Simulation summary

formula, space group, theory, calculated band gap [eV], experiment
α-quartz GeO2, P3121, r2SCANh, 5.06, "band gap = 6.6 eV (hexagonal, quartz type)"
GaAlSb2, R3m, HSE06@PBE, 0.89, -